When WPd₄Pt₄ (space group No. 139) is calculated with r²SCAN, the electric field gradient Vzz at Pt is -10.4 ×10²¹ V/m² and the η of the EFG at Pt is 0.19.

We ran r²SCAN on AgCrIrO₆ (space group No. 163) and found that its electric field gradient Vzz at Ir is 3.65 ×10²¹ V/m², its η of the EFG at Ir is 0.78, its Ir quadrupolar coupling constant CQ (absolute value) is 72.1 MHz and its highest nuclear quadrupole resonance frequency of iridium is 39.5 MHz.

We ran r²SCAN on CoRh₅Ir₂ (space group No. 139) and found that its electric field gradient Vzz at Ir is -0.31 ×10²¹ V/m² and its η of the EFG at Ir is 0.44.

We ran r²SCAN on TaNb₂Au (space group No. 99) and found that its electric field gradient Vzz at Au is -18.9 ×10²¹ V/m² and its η of the EFG at Au is 0.00.

When LiYb₂Pt₂ (space group No. 71) is calculated with r²SCAN, the electric field gradient Vzz at Pt is -37.0 ×10²¹ V/m² and the η of the EFG at Pt is 0.06.

We ran r²SCAN on SrPt2Al (space group R-3m) and found that its electric field gradient Vzz at Pt is -18.5 ×10²¹ V/m² and its η of the EFG at Pt is 0.49.

We ran r²SCAN on MgPt₂Al₉ (space group No. 141) and found that its electric field gradient Vzz at Pt is 6.23 ×10²¹ V/m² and its η of the EFG at Pt is 0.96.

When HgMn₂SnCl₈ (space group No. 10) is calculated with r²SCAN+U+rVV10, the electric field gradient Vzz at Hg is 8.23 ×10²¹ V/m², the η of the EFG at Hg is 0.66, the Hg quadrupolar coupling constant CQ (absolute value) is 77.0 MHz and the highest nuclear quadrupole resonance frequency of mercury is 41.2 MHz.

We ran r²SCAN on Mg₅Au₃Sn (space group No. 193) and found that its electric field gradient Vzz at Au is -11.5 ×10²¹ V/m², its η of the EFG at Au is 0.33, its Au quadrupolar coupling constant CQ (absolute value) is 152 MHz and its highest nuclear quadrupole resonance frequency of gold is 77.3 MHz.

We ran r²SCAN on CaAu2Ga (space group R-3m) and found that its electric field gradient Vzz at Au is 20.7 ×10²¹ V/m² and its η of the EFG at Au is 0.00.

We ran r²SCAN on LaRhPtIn (space group No. 187) and found that its electric field gradient Vzz at Pt is 6.69 ×10²¹ V/m² and its η of the EFG at Pt is 0.00.

When Ir2Zn11 (space group I-43m) is calculated with r²SCAN, the electric field gradient Vzz at Ir is -4.40 ×10²¹ V/m², the η of the EFG at Ir is 0.00, the Ir quadrupolar coupling constant CQ (absolute value) is 86.9 MHz and the highest nuclear quadrupole resonance frequency of iridium is 43.4 MHz.

We ran r²SCAN on CsLiOs2O8 (space group C2/m) and found that its electric field gradient Vzz at Os is -9.80 ×10²¹ V/m², its η of the EFG at Os is 0.45, its Os quadrupolar coupling constant CQ (absolute value) is 204 MHz and its highest nuclear quadrupole resonance frequency of osmium is 105 MHz.

When Zr₄Mn₃Ir (space group No. 10) is calculated with r²SCAN, the electric field gradient Vzz at Ir is 3.48 ×10²¹ V/m², the η of the EFG at Ir is 0.53, the Ir quadrupolar coupling constant CQ (absolute value) is 68.7 MHz and the highest nuclear quadrupole resonance frequency of iridium is 35.9 MHz.

We ran r²SCAN on BaPtAuAl₅ (space group No. 44) and found that its electric field gradient Vzz at Au is -2.27 ×10²¹ V/m², its η of the EFG at Au is 0.29, its Au quadrupolar coupling constant CQ (absolute value) is 30.0 MHz and its highest nuclear quadrupole resonance frequency of gold is 15.2 MHz.

When SrPtCuIn₅ (space group No. 44) is calculated with r²SCAN, the electric field gradient Vzz at Pt is 2.15 ×10²¹ V/m² and the η of the EFG at Pt is 0.33.

We ran r²SCAN+U on CrIrSbO₆ (space group No. 102) and found that its electric field gradient Vzz at Ir is -28.3 ×10²¹ V/m² and its η of the EFG at Ir is 0.65.

We ran r²SCAN on Zr₂AuAl₂ (space group No. 12) and found that its electric field gradient Vzz at Au is 17.6 ×10²¹ V/m², its η of the EFG at Au is 0.29, its Au quadrupolar coupling constant CQ (absolute value) is 233 MHz and its highest nuclear quadrupole resonance frequency of gold is 118 MHz.

When Rb₂CuAuS₂ (space group No. 12) is calculated with r²SCAN+rVV10, the electric field gradient Vzz at Au is -50.0 ×10²¹ V/m², the η of the EFG at Au is 0.32, the Au quadrupolar coupling constant CQ (absolute value) is 661 MHz and the highest nuclear quadrupole resonance frequency of gold is 336 MHz.

When TiIrSe₄ (space group No. 12) is calculated with r²SCAN+rVV10, the electric field gradient Vzz at Ir is 14.6 ×10²¹ V/m² and the η of the EFG at Ir is 0.08.

When NaGd₂OsO₆ (space group No. 14) is calculated with r²SCAN, the electric field gradient Vzz at Na is -0.52 ×10²¹ V/m².

When NiPd₂Pt (space group No. 99) is calculated with r²SCAN, the electric field gradient Vzz at Pt is 1.26 ×10²¹ V/m² and the η of the EFG at Pt is 0.00.

We ran r²SCAN on Na3Ca2OsO6 (space group C2/m) and found that its electric field gradient Vzz at Os is -3.82 ×10²¹ V/m² and its η of the EFG at Os is 0.07.

We ran r²SCAN on La2Pt2Sn (space group P4/mbm) and found that its electric field gradient Vzz at Pt is 33.7 ×10²¹ V/m² and its η of the EFG at Pt is 0.25.